Calculated properties

Compound  Symmetry  System  Theory  Remark  Result
(101) surface of α-cristobalite SiO2 with a single-silanol density of 4.9 nm⁻²  -  surface O atom (bonded to Si, and to Ru of the adsorbate; 0.3 Å below the adsorbate-free surface's top heavy atom) beside the adsorbed product of the step O-H* + Ru(EtCp)(dmpd) → O-Ru(dmpd)* + EtCpH (dmpd = 2,4-dimethylpentadienyl), surface coverage 0.61 nm⁻²  r2SCAN on r2SCAN+rVV10 geometries  the product may have lower forms  net Bader charge of the oxygen atom in the ground state -1.44 e; Bader charge on core-ionised O, counting the hole's positive charge -0.83 e
InGaZnO4  P2/m  vacancy of Zn next to interstitial H, Ga and Zn ordered in rows, charge -1, atom: O with 2 Ga at 1.85 Å and 1 Zn at 2.17 Å, 2.0 Å from the defect  DFT-r2SCAN  -  net Bader charge on O in the ground state -1.29 e; shift in the QTAIM atomic charge of O from its value in the defect-free crystal 0.01 e
monoclinic ZrO2  P21/c  W on Zr's site, charge +2  DFT-r2SCAN  -  average Bader charge of 2 O atoms 1.9 Å from the defect center -1.16 e; average Bader charge of 3 O atoms 2.0 Å from the defect center -1.25 e; average Bader charge of 2 O atoms 2.2 Å from the defect center -1.31 e; Bader charge on a single Zr atom at 3.4 Å from the defect centre 2.67 e; average Bader charge of 5 Zr atoms 3.5 Å from the defect center 2.67 e; Bader charge on a single Zr atom at 3.6 Å from the defect centre 2.67 e
clean (0001) face of Al2O3 in the alpha phase  -  surface O atom (bonded to H and 3 Al; donating an H bond to O; 0.1 Å below the adsorbate-free surface's top heavy atom) beside reacted EtCOOH (split into C3H5O2 (on Al) and H (on O)), surface coverage 0.73 nm⁻²  r2SCAN on r2SCAN+rVV10 geometries  other products may be lower  net Bader charge of the oxygen atom in the ground state -1.59 e; Bader charge on core-ionised O, counting the hole's positive charge -0.94 e
AlN(0001) slab with a mixed top termination of 75% Al–NH2 and 25% Al–NH3  -  O atom (in CHO2, which has no bond to the surface; bonded to C; accepting 2 H bonds from N; one of 2 alike) of reacted HCOOH (split into CHO2 (with no bond to the surface) and H (on N)), surface coverage 1.00 nm⁻²  r2SCAN on r2SCAN+rVV10 geometries  the slab has an unscreened polarization field; other products may be lower  net Bader charge of the oxygen atom in the ground state -1.26 e; Bader charge on core-ionised O, counting the hole's positive charge -0.70 e; ΔN_Bader of the adsorbate (core-hole state minus ground state, overestimates charge transfer) 0.12; max–min spread in initial-state O 1s chemical shifts among like atoms 0.23 eV
bixbyite indium oxide  -  Sn_In–N_O pair, net charge 0, on the indium lattice site with 6 In–O bonds of 2.18 Å  DFT-r2SCAN  -  average Bader charge of 2 O atoms 2.3 Å from the defect center -1.30 e; average Bader charge of 2 O atoms 2.5 Å from the defect center -1.29 e; average Bader charge of 2 In atoms 2.6 Å from the defect center 1.86 e; Bader charge on a single In atom at 2.9 Å from the defect centre 1.87 e; Bader charge on a single O atom at 3.2 Å from the defect centre -1.29 e; average Bader charge of 2 O atoms 3.4 Å from the defect center -1.29 e
zinc oxide  -  Va_Zn–Mg_Zn pair, charge state -2  DFT-r2SCAN  -  Bader charge on a single O atom at 1.4 Å from the defect centre -1.36 e; Bader charge on a single O atom at 2.2 Å from the defect centre -1.25 e; average Bader charge of 2 O atoms 2.6 Å from the defect center -1.36 e; average Bader charge of 4 Zn atoms 2.8 Å from the defect center 1.27 e; average Bader charge of 2 O atoms 3.3 Å from the defect center -1.24 e; Bader charge on a single O atom at 3.4 Å from the defect centre -1.35 e
bare Al(111)  -  O atom (in CO; bonded to C) of the adsorbed product of the step Mo(CO)6 → Mo(CO)5* + CO*, coverage 0.91 per nm²  r2SCAN on r2SCAN+rVV10 geometries  the product may have lower forms  net Bader charge of the oxygen atom in the ground state -1.10 e; Bader charge on core-ionised O, counting the hole's positive charge -0.72 e; ΔN_Bader of the adsorbate (core-hole state minus ground state, overestimates charge transfer) 1.14
m-HfO2(010) with TiN(001) top and bottom electrodes  -  O atom (bonded to 3 Hf at 2.08 to 2.23 Å; 2.3 Å from the defect's centre; 3.6 Å into the monoclinic HfO2(010) from the electrode's outer plane) at H on O's site (1.8 Å into the monoclinic HfO2(010) from the electrode's outer plane) in a stack  DFT-r2SCAN  one small model of the interface; the stack has a lower, rebuilt form  ground-state net Bader charge on the oxygen atom -1.34 e; screening charge (electrons gained) on the core-hole atom in bands within roughly 1 eV of EF 0.00
hydroxylated monoclinic HfO2(-111) surface (2.3 terminal OH/nm², 2.3 bridging OH/nm²)  -  surface O atom (bonded to 3 Hf, and to Mg of the adsorbate; 1.2 Å below the adsorbate-free surface's top heavy atom) beside intact adsorbed MgCp2, surface coverage 0.76 nm⁻²  r2SCAN on r2SCAN+rVV10 geometries  partly dissociated, with a bond stretched by over 18%  net Bader charge of the oxygen atom in the ground state -1.42 e; Bader charge on core-ionised O, counting the hole's positive charge -0.86 e
diamond-cubic Ge  Fd-3m  As on Ge's site next to interstitial O, at the measured lattice, charge +1, atom: O with 2 Ge at 1.78 to 1.80 Å, part of the defect  DFT-r2SCAN  -  net Bader charge on O in the ground state -1.21 e
amorphous ZrO2 layer between (001)-oriented TiN electrodes with an additional 5.2 oxygen atoms per square nanometre  -  O atom (bonded to 2 Zr at 1.91 to 2.00 Å with an angle of 160°; 4.3 Å into the amorphous ZrO2 from the electrode's outer plane) in a stack  DFT-r2SCAN  one small model of the interface  ground-state net Bader charge on the oxygen atom -1.23 e; screening charge (electrons gained) on the core-hole atom in bands within roughly 1 eV of EF 0.00
0.25 ML O(hcp)/Ru(0001)-(2×2)  -  surface O atom (bonded to 3 Ru, and to Hf of the adsorbate; 0.1 Å above the adsorbate-free surface's top heavy atom) beside intact adsorbed HfCp2Cl2, surface coverage 0.99 nm⁻²  r2SCAN on r2SCAN+rVV10 geometries  -  net Bader charge of the oxygen atom in the ground state -1.08 e; Bader charge on core-ionised O, counting the hole's positive charge -0.76 e
H-terminated Si0.5Ge0.5(100)-(2×1) (one H per dimer atom)  -  O atom (in C4H9O; bonded to C, and to Si of the surface) of reacted butanal (turned into C4H9O (with H from the slab, on Si)), surface coverage 0.82 nm⁻²  r2SCAN on r2SCAN+rVV10 geometries  one random arrangement of the alloy; other products may be lower  net Bader charge of the oxygen atom in the ground state -1.39 e; Bader charge on core-ionised O, counting the hole's positive charge -0.81 e; ΔN_Bader of the adsorbate (core-hole state minus ground state, overestimates charge transfer) 0.22
fluorinated MgO(111), with 13.1 bridging F per nm²  -  surface O atom (bonded to 3 Mg, and to O of the adsorbate; 2.7 Å below the adsorbate-free surface's top heavy atom) beside adsorbed atomic O, surface coverage 1.09 nm⁻²  r2SCAN on r2SCAN+rVV10 geometries  a bond of the surface opens  net Bader charge of the oxygen atom in the ground state -0.84 e; Bader charge on core-ionised O, counting the hole's positive charge -0.45 e
HfZrO4  Pc  Si on Hf's site next to interstitial O, polar orthorhombic phase, Hf and Zr in alternate (001) planes, charge 0, atom: O with 1 O at 1.44 Å, 1 Si at 1.74 Å and 1 Zr at 2.80 Å, part of the defect  DFT-r2SCAN  -  net Bader charge on O in the ground state -0.80 e
anatase (titanium dioxide)  -  Va_O, charge state +2  DFT-r2SCAN  -  Bader charge on a single O atom at 4.3 Å from the defect centre -1.17 e; average Bader charge of 2 O atoms 4.9 Å from the defect center -1.12 e; Bader charge on a single Ti atom at 5.0 Å from the defect centre 2.32 e
orthorhombic Hf0.5Zr0.5O2 between TiN(111) electrodes with 5.6 more O per nm²  -  O atom (bonded to 2 Zr at 2.08 to 2.28 Å and 2 Hf at 2.16 to 2.21 Å; 2.4 Å from the defect's centre; 4.1 Å into the orthorhombic Hf0.5Zr0.5O2 from the electrode's outer plane that the polarization points away from) at an O vacancy (3.8 Å into the orthorhombic Hf0.5Zr0.5O2 from the electrode's outer plane that the polarization points away from) in a stack  DFT-r2SCAN  one small model of the interface; the oxide has a head-to-head domain wall  ground-state net Bader charge on the oxygen atom -1.39 e; screening charge (electrons gained) on the core-hole atom in bands within roughly 1 eV of EF 0.00